hydrogen interstitial close to the amorphous SiO2/amorphous InGaZnO4 interface, distance to interface 2 = 4.0 Å, in a-InGaZnO4, CN(O) = 1 at q = +1, CN(Ga) = 1 at q = -1; HISS (remark: one site in one model; its depth differs with its charge; the same calculation in HSE06 missed its lab check); effective correlation energy U_eff at charge state 0: -4.51 eV
O vacancy in the vicinity of the a-SiO2/a-Al2O3 interface, distance to interface 2 = 4.5 Å, in a-SiO2, Si coordination number 2; TASK (remark: one site in one model; not converged with the cell's size; the same calculation in HSE06 missed its lab check); effective correlation energy U_eff at charge state +1: 0.31 eV
an interstitial O2 molecule in amorphous Ga-Zn oxide (Ga:Zn = 5:1), at a site beside a void where it rests at charge 0 as a triplet O2 molecule, with O bonded to Zn at 2.46 Å, and O bonded to no metal; HISS (remark: a learned potential made the glass; not checked against measurements, and a related check on crystals missed; one site in one model); correlation energy U including structural relaxation: 0.02 eV
V_C near the interface of 4H-SiC with SiO2 on both polar c-plane faces, 0.6 Å inside 4H-SiC from interface 2, where its C face (000-1) meets SiO2, site bonded to 4 Si; hybrid DFT (HSE06) (remark: one site in one model; the defect moves or rebonds away from this site; this method missed its lab check); effective correlation energy U_eff at charge state +1: 0.50 eV; effective correlation energy U_eff at charge state 0: 1.04 eV
interstitial H near the interface of monoclinic HfO2(001) on amorphous SiO2, 3.2 Å into the amorphous SiO2 from interface 2, bonded to 1 O at charge +1, bonded to 1 Si at charge -1; TASK (remark: one site in one model; its depth differs with its charge; the same calculation in HSE06 missed its lab check); effective correlation energy U_eff at charge state 0: -2.55 eV
an interstitial O2 molecule in amorphous In-Ga oxide (In:Ga = 1:2), at a site beside a void where it rests at charge 0 as a triplet O2 molecule, with O bonded to no metal, and O bonded to no metal; hybrid DFT (HSE06) (remark: a learned potential made the glass; not checked against measurements, and a related check on crystals missed; one site in one model); correlation energy U including structural relaxation: 0.85 eV
a-InGaZnO4 with interstitial O, at a site where it rests at charge 0 as a peroxide ion, with O bonded to Ga at 2.05 Å, and O bonded to In at 2.15 Å, In at 2.21 Å, In at 2.65 Å; hybrid DFT (HSE06) (remark: a learned potential made the glass; not checked against measurements, and a related check on crystals missed; a single hole may be bound too weakly; one site in one model); correlation energy U including structural relaxation: -0.59 eV
N_O defect in amorphous In2O3, at an O position whose bonds to In were 2.06, 2.08, 2.19 and 2.24 Å long before the defect was created; DD-PBE0 (remark: a learned potential made the glass; not checked against measurements, and a related check on crystals missed; a single hole may be bound too weakly; one site in one model); correlation energy U including structural relaxation: -0.38 eV
N on O's site in amorphous In-Ga-Zn oxide (In:Ga:Zn = 10:1:1), at an O site originally bonded to Ga at 1.84 Å, Ga at 1.86 Å, Zn at 1.94 Å; HISS (remark: a learned potential made the glass; not checked against measurements, and a related check on crystals missed; a single hole may be bound too weakly; one site in one model; includes a lasting rearrangement of the glass); correlation energy U including structural relaxation: 0.22 eV
Si dangling bond with two N and one O back bonds near the Si(001)/Si2N2O interface, 3.5 Å from interface 1 on the amorphous Si2N2O side; DFT (r2SCAN) (remark: one site in one model; the same calculation in HSE06 missed its lab check); effective correlation energy U_eff at charge state 0: 1.93 eV
substitutional nitrogen impurity (N_O) in amorphous In-Ga-Zn-O of composition In:Ga:Zn = 2:2:1, mean across sites; DFT (r2SCAN) (remark: a learned potential made the glass; not checked against measurements, and a related check on crystals missed; a single hole may be bound too weakly); correlation energy U including structural relaxation: 0.43 eV
interstitial H near the interface of HfO2/SiO2 on Si0.75Ge0.25(001) strained to Si, 6.6 Å into the Si0.75Ge0.25 from interface 4, the lower (001) face of Si0.75Ge0.25 against SiO2, bonded to 2 Si at charge +1, bonded to 1 Si at charge -1; HISS (remark: one site in one model; the same calculation in HSE06 missed its lab check); effective correlation energy U_eff at charge state 0: -0.23 eV
a Ge vacancy near the interface of SiO2 on Si0.75Ge0.25(001) strained to Si, 7.7 Å into the Si0.75Ge0.25 from interface 1, at a site bonded to 1 Ge + 3 Si; DFT (r2SCAN) (remark: one site in one model; not converged with the cell's size; the same calculation in HSE06 missed its lab check); effective correlation energy U_eff at charge state 0: 0.33 eV; effective correlation energy U_eff at charge state -1: 0.26 eV; effective correlation energy U_eff at charge state -2: 0.78 eV
substitutional nitrogen impurity (N_O) in an amorphous oxide of In and Zn in the atomic ratio 1:5, on a fourfold-coordinated O site with Zn (1.96, 1.98, 2.00 Å) and In (2.23 Å) neighbors in the pristine host; DFT (r2SCAN) (remark: a learned potential made the glass; not checked against measurements, and a related check on crystals missed; a single hole may be bound too weakly; one site in one model; in a larger cell the conduction band may take its electrons; the holes would rather be in the valence band); correlation energy U including structural relaxation: 0.67 eV
molecular O2 trapped interstitially in an amorphous In/Ga/Zn oxide, In:Ga:Zn = 2:1:3, at the edge of a void, where it stays an S = 1 O2 molecule at net charge 0, one O with no metal neighbor and the other attached to Zn at 2.19 Å; hybrid DFT (HSE06) (remark: a learned potential made the glass; not checked against measurements, and a related check on crystals missed; one site in one model); correlation energy U including structural relaxation: 0.44 eV
O vacancy in the vicinity of the a-Al2O3/a-ZrO2 interface, distance to interface 2 = 4.2 Å, in a-Al2O3, Al coordination number 3; DFT (r2SCAN) (remark: one site in one model; includes a wider rearrangement of the stack; a lower structure may be missing; the same calculation in HSE06 missed its lab check); effective correlation energy U_eff at charge state +1: -1.69 eV
substitutional nitrogen impurity (N_O) in amorphous In-Ga-Zn-O of composition In:Ga:Zn = 2:1:2, O site, d(O–Zn) = 2.03, 2.08 Å and d(O–In) = 2.11, 2.25 Å in the pristine structure; HISS (remark: a learned potential made the glass; not checked against measurements, and a related check on crystals missed; a single hole may be bound too weakly; one site in one model); correlation energy U including structural relaxation: 0.38 eV
interstitial O in amorphous In-Ga oxide (In:Ga = 2:1), at a site where it rests at charge 0 as a peroxide ion, with O bonded to Ga at 1.98 Å, In at 2.30 Å, In at 2.32 Å, and O bonded to Ga at 2.13 Å, In at 2.13 Å; HSE06 (relaxed in HSE06) (remark: a learned potential made the glass; not checked against measurements, and a related check on crystals missed; one site in one model); correlation energy U including structural relaxation: -0.96 eV
V_O near the SiO2/Si(001) interface, model 3, distance to interface 1 = 2.7 Å, in a-SiO2, Si coordination number 2; hybrid DFT (HSE06) (remark: one site in one model; not converged with the cell's size; this method missed its lab check); effective correlation energy U_eff at charge state +1: -3.25 eV
N on O's site in amorphous In-Ga-Zn oxide (In:Ga:Zn = 3:2:1), at an O site originally bonded to Ga at 1.89 Å, Zn at 1.94 Å, In at 2.18 Å, In at 2.49 Å; hybrid DFT (HSE06) (remark: a learned potential made the glass; not checked against measurements, and a related check on crystals missed; a single hole may be bound too weakly; one site in one model); correlation energy U including structural relaxation: 0.00 eV
O interstitial in amorphous Ga-Zn-O (Ga:Zn = 1:5), site that at defect charge 0 hosts a peroxo group, with two O–Zn bonds of 2.03 and 2.04 Å from one O and two of 1.90 and 2.16 Å from the other; HISS (remark: a learned potential made the glass; not checked against measurements, and a related check on crystals missed; a single hole may be bound too weakly; one site in one model); correlation energy U including structural relaxation: -0.11 eV
H interstitial defect near the Al2O3–GaN(0001) interface, a-Al2O3/GaN(000-1) (N face) interface 2, 2.0 Å into the a-Al2O3, 1 O bonded at q = +1, 2 Al bonded at q = -1; HISS (remark: one site in one model; its depth differs with its charge; the same calculation in HSE06 missed its lab check); effective correlation energy U_eff at charge state 0: -3.21 eV
substitutional nitrogen impurity (N_O) in amorphous In-Ga-Zn-O of composition In:Ga:Zn = 4:2:3, O site with Zn–O = 1.90 Å and In–O = 2.05, 2.19 Å before defect formation; DD-PBE0 (remark: a learned potential made the glass; not checked against measurements, and a related check on crystals missed; a single hole may be bound too weakly; one site in one model; may include the glass's own relaxation); correlation energy U including structural relaxation: -0.18 eV
interstitial O in amorphous In-Ga-Zn oxide (In:Ga:Zn = 5:1:6), at a site where it rests at charge 0 as a peroxide ion, with O bonded to Ga at 1.88 Å, In at 2.37 Å, and O bonded to Zn at 2.01 Å, Zn at 2.12 Å, In at 2.36 Å; hybrid DFT (HSE06) (remark: a learned potential made the glass; not checked against measurements, and a related check on crystals missed; a single hole may be bound too weakly; one site in one model; includes a lasting rearrangement of the glass); correlation energy U including structural relaxation: 0.26 eV